We ran r2SCAN+rVV10 on a free-standing rhombohedral (R3) HfO2(111) slab with 5 cation layers (indexed on a 5.1 × 5.1 × 5.1 Å cell, with 2 H2O taken up on each face per 44 Å² cell, faces named by its polarization as cut) (remark: not checked against measurements; the film left that phase as it relaxed, and what it became depends on the search) and found that its avg. O bond length (O CN = 3, positive polar face) is 2.10 angstrom, its average Bader charge of 3-fold coordinated O on the positive polar surface is -1.32 e, its avg. O bond length (O CN = 4, positive polar face) is 2.24 angstrom, its average Bader charge of 4-fold coordinated O on the positive polar surface is -1.37 e, its average cation–OH bond length for 1-fold coordinated OH on the positive polar surface is 2.02 angstrom and its average Bader charge of OH coordinated to 1 cation on the positively polarized surface is -0.66 e.